Within HSE06, monoclinic Zn2Ca2AsPH2 (space group Cm, No. 8) (remark: doubtful: it includes the strain energy of another functional's geometry) is found to have an alloy formation enthalpy from the P63mc parent compounds CaZnPH and CaZnAsH of 2.104 meV per atom.